{"formula": "SiO2(101) (α-cristobalite, 4.9 single silanols/nm²)", "case": "band of the Si-O stretch of OH bonded to Si (mixed with the bend of OH bonded to Si; motion of the slab's own bonds; 7 modes per cell) at the reacting site after the step O-MoOCl3* + NH3 → O-MoOCl2(NH2)* + HCl (earlier: MoOCl4 binds at O-H and loses Cl as HCl), in-plane cell area of 1.6 nm²", "xc": "rev-vdW-DF2", "remark": "such values missed their lab check in r2SCAN+rVV10; the product may have lower forms", "ω_harm (intensity-weighted mean) [cm^-1]": 881}